transition-state theory on rev-vdW-DF2//r2SCAN+rVV10 (no better than guessing on published processes) gives the initial uptake of bis(ethylcyclopentadienyl)ruthenium after the inhibitor N,N-dimethylaniline (100 Pa; a layer with a one-molecule gap in each cell wherever it stays) on bare TiN(100) versus amorphous Si3N4 with 4.3 NH2 and 4.3 NH per nm² (precursor at 10 Pa) (remark: this method missed its lab check on sticking probabilities; first steps on ideal surfaces, not a film's selectivity; one patch of a glass that a learned potential made; the limits are for a further step that takes 1 s or no time; the slab has a lower form; this approach missed its lab check on selectivity) a lower limit of log10 of the uptake rate on TiN(100) over that on Si3N4 at 150 °C of 14.8, a lower limit of log10 of the uptake rate on TiN(100) over that on Si3N4 at 250 °C of 12.1, a lower limit of log10 of the uptake rate on TiN(100) over that on Si3N4 at 350 °C of 10.2, an upper limit of the common logarithm of the ratio of the uptake rate on the (100) surface of TiN to that on Si3N4 at 150 °C of 18.7, an upper limit of the common logarithm of the ratio of the uptake rate on the (100) surface of TiN to that on Si3N4 at 250 °C of 15.2 and an upper limit of the common logarithm of the ratio of the uptake rate on the (100) surface of TiN to that on Si3N4 at 350 °C of 12.9.